DFT results

DFT-HSE06 gives a pair made of substitutional N on the O site and the O vacancy in IGZO (InGaZnO4) (P2/m) (q = 0, S = 1/2, roughly C1 symmetry, O position (first shell 2 Ga + 2 Zn, d_avg = 1.99 Å) plus O position (first shell 2 Ga + 2 Zn, d_avg = 2.03 Å), row-type Ga/Zn arrangement) (remark: this charge is never the stable one) a net spin magnetization summed over all Ga sites of 0.33 electrons, a net spin magnetization summed over all In sites of 0.02 electrons, a net spin magnetization summed over all N sites of 0.06 electrons, a net spin magnetization summed over all O sites of 0.35 electrons and a net spin magnetization summed over all Zn sites of 0.24 electrons.

DFT-HSE06 predicts that interstitial O next to interstitial O in β-Ga2O3 (C2/m) (charge -1, spin 1/2, about Ci symmetry) (remark: this charge is never the stable one) has a net spin magnetization summed over all Ga sites of -0.01 electrons and a net spin magnetization summed over all O sites of 1.01 electrons.